## initial complex of WO2Cl2 with Al(CH3)3 on the gas-phase ligand-exchange pathway to WO2(CH3)Cl + Al(CH3)2Cl, total electron spin 0
r²SCAN-D4//ωB97X-D3(BJ) results
remark: not checked against measurements
H − H(separated reactants) at 298 K: -63.4 kJ mol⁻¹

## GeS2 in non-crystalline form, reaction Ge-S + H2O → Ge-OH + H-S of one molecule with one Ge-S bond, once the molecule has reacted with one 2.15 Å bond between the attacked Ge (bonded to 3 S) and the leaving S (bonded to 2 Ge, bond angle 105°), selected for its low transition state
r²SCAN+rVV10 results
remark: a learned potential made the glass; the attacked bond doesn't fully break
Bader charge on the attacked Ge atom: 1.67 e
net atomic charge of the leaving S from Bader analysis: -0.36 e
Bader effective charge of the O atom originating from the molecule: -1.23 e
Bader charge on the transferred H atom: 0.12 e

## BH2F adsorbed on the Mo(111) surface
r²SCAN+rVV10//rev-vdW-DF2 results
remark: the same calculation in rev-vdW-DF2 missed its lab check
ΔE_ads (negative for stable adsorption): -2.25 eV
formation energy taking BH3(g), HF(g) and H2(g) as reference states: -3.67 eV

## tetragonal polymorph of HfO2 (P42/nmc) with 12.5% of its cation sites taken by Sc and 12.5% by Nb, fully relaxed Hf24Sc4Nb4O64 supercell, one special quasi-random structure
r²SCAN results
remark: not checked against measurements; the tetragonal cell is distorted, and is tetragonal only on average
orientationally averaged ε_∞: 4.88

## ScPdSn (P-62c), r2SCAN structure
HSE06 + Boltzmann transport with a constant mean free path results
remark: not checked against measurements
transverse Lorentz-force magnetoresistance Δρ/ρ (mean over three axes, B × MFP = 100 T nm): 2.9 %
transverse Lorentz-force magnetoresistance Δρ/ρ (mean over three axes, B × MFP = 1000 T nm): 63 %
longitudinal Lorentz-force magnetoresistance Δρ/ρ_0 (three-axis mean, B × mean free path = 100 T nm): 0.83 %
longitudinal Lorentz-force magnetoresistance Δρ/ρ_0 (three-axis mean, B × mean free path = 1000 T nm): 15 %

## hydrogen-passivated germanium (110) surface outside the reaction site, reaction H2Se(g) → SeH* + H* (dissociative adsorption) at two bonded surface atoms (bare Ge and bare Ge), surface cell area 1.36 nm²
RPBE//r²SCAN+rVV10 results
remark: not checked against measurements
precursor-state adsorption energy before reaction (negative = bound): -0.11 eV
ΔE_rxn from the separated reactants to the product: -1.18 eV

## single Ti-for-Si substitution 5.0 Å under the mixed Ni–Si termination of NiSi(010), cell edges b₀ < a₀ < c₀
r²SCAN+rVV10 on rescaled rev-vdW-DF2 geometries results
remark: the same calculation in rev-vdW-DF2 missed its lab check on pure metals
formation energy of substitutional Ti on the Si site (referenced to the elemental solids): 0.74 eV

## N on O's site in amorphous In2O3, at an O site originally bonded to In at 2.12 Å, In at 2.13 Å, In at 2.26 Å, In at 2.36 Å
HISS results
remark: a learned potential made the glass; not checked against measurements, and a related check on crystals missed; a single hole may be bound too weakly; one site in one model
E_c − ε(+/0): 1.01 eV
E_c − ε(0/-): 0.99 eV
ε(+/0) − E_v: 1.82 eV
ε(0/-) − E_v: 1.84 eV

## gas-phase ion-pair formation e⁻ + BH2(OSiMe3) → BH2⁺ + OSiMe3⁻ + e⁻
ωB97M-V//ωB97X-D3(BJ) results
remark: not checked against measurements
E_th (thermochemical, 0 K): 11.84 eV

## O vacancy near the SiO2/4H-SiC(11-20) interface, 0.0 Å into the amorphous SiO2 from interface 1, total charge 0, reaction: Si-Si + H2O → Si-OH + H-Si
HSE06 + transition-state theory with a kT/h prefactor results
remark: one path at one site in one model; an end point may not be fully relaxed; may include a change elsewhere in the stack; not checked against measurements
log10 of the ZPE-corrected reverse rate constant in s⁻¹ at 125 °C: -5.5
log10 of the ZPE-corrected reverse rate constant in s⁻¹ at 400 °C: 2.3

## amorphous gallium zinc oxide with an atomic Ga:Zn ratio of 1:1, Ga atom (bonded to 4 O; 2.84 Å from the defect) at interstitial H (charge -1; as a hydroxyl; nearest metals Ga at 2.4 Å, Zn at 2.4 Å, Ga at 2.7 Å, Ga at 2.8 Å and Ga at 2.8 Å)
LAK on r²SCAN geometries results
remark: such values missed their lab check; a learned potential made the glass; metals trap two of the electrons, and in HSE06 such forms are almost never as stable as charge +1; includes a lasting rearrangement of the glass; the sign means little, as η is near 1
⁷¹Ga quadrupolar coupling constant C_Q: -9.8 MHz

## O-vacancy defect near the interface of an amorphous Al2O3 film on amorphous InGaZn4O7, 0.2 Å into the amorphous Al2O3 from interface 1, at a site bonded to 1 Al + 1 Ga + 2 Zn, Fermi level at the VBM of amorphous InGaZn4O7, against O2 molecules
HISS results
remark: one site in one model; not converged with the cell's size; not checked against measurements
E_f (q = 0): 5.30 eV

## free pair of neutral lithium and germanium atoms, germanium projectile, lithium target at rest, energies in the laboratory system, classical scattering by the repulsive branch of the lowest state identified
scalar-relativistic r²SCAN results
remark: not checked against measurements
S_n at 1147 eV: 305 eV Å²
S_n at 3440 eV: 466 eV Å²
S_n at 11465 eV: 611 eV Å²
S_n at 34396 eV: 697 eV Å²

## saddle point for the gas-phase SnCl4 + CH3OH → Sn(CH3O)Cl3 + HCl protonolysis reaction, via the spin-singlet route
ωB97X-D3(BJ) results
distance between the Sn and Cl atoms of the bond being broken: 2.86 Å
Sn-Cl Mayer bond order (breaking bond): 0.39
distance between the H and O atoms of the bond being broken: 1.35 Å
H-O Mayer bond order (breaking bond): 0.26
distance between the Sn and O atoms of the bond being made: 2.00 Å
Mayer bond order (MBO) of the Sn–O bond being formed: 0.71

## clean Si(100)-p(2×2) with buckled dimers, O atom (bonded to C; 4.1 Å above the adsorbate-free surface's top heavy atom) of intact adsorbed Mo(CO)6, adsorbate coverage of 0.85 per nm²
r²SCAN+rVV10 results
remark: at best metastable, as a reacted form is lower
internuclear distance of the oxygen-carbon bond: 1.14 Å

## Cu(111) (clean surface), reaction HfCl4 → HfCl3* + Cl* at a full inhibitor layer of pyridine (bound by pyridine → C5H4N* + ½ H2; 4.7 per nm²), less one molecule per cell,, in-plane cell area 1.48 nm², pressure of the gas 10 Pa
transition-state theory on r²SCAN+rVV10 results
remark: not checked against measurements; from a constrained structure, not a true saddle; the inhibitors move aside, over an unknown barrier; the product can fall back, so it assumes a further step that takes 1 s; the top may be a constrained point on the way into the layer; with estimated vibrations
log10(r_net / s⁻¹) per site at 150 °C, competing reactions neglected: -3.7
log10(r_net / s⁻¹) per site at 250 °C, competing reactions neglected: -5.3
log10(r_net / s⁻¹) per site at 350 °C, competing reactions neglected: -6.4